Crystal, System, Method, Remark, Longest C-O bond length in the adsorbate [angstrom]
Ir(CH2CHCH2)(CO)3 adsorbed on Ir(211) already carrying 7.7 CO adsorbates per square nanometre, surface cell area 1.82 nm², rev-vdW-DF2, an adsorbed state may be short-lived; it may split as it lands, 1.18